DFT results

Compound; Case; Theory; Remark; Result
2-atom Zn cluster on TiN(111) capped by 1 ML O occupying the N sites of the following layer; energetically preferred 3D or upright adsorption geometry; r2SCAN+rVV10; an idealized termination; "shortest Zn-Zn distance within the cluster 2.40 Å; shortest distance to a surface O atom 2.08 Å; net Bader charge on the cluster 1.03 e; net Hirshfeld spin moment on the cluster 0.5 μB; adhesion energy against the free cluster frozen in this shape (positive if bound) 1.32 eV"
Zn_2 adsorbed on bare NiSi(010) in the Pnma setting with b as the shortest cell edge; lowest-energy configuration found, surface reaction allowed; r2SCAN+rVV10; "it reacts with the surface, and a lower structure may well be missing; the thin slab distorts; the surface is metastable, as it has a lower form"; "shortest Zn-Zn distance within the cluster 3.01 Å; shortest distance to a surface Si atom 2.36 Å; net Bader charge on the cluster 0.53 e; net Hirshfeld spin moment on the cluster 0.0 μB; adhesion energy against the free cluster frozen in this shape (positive if bound) 4.01 eV"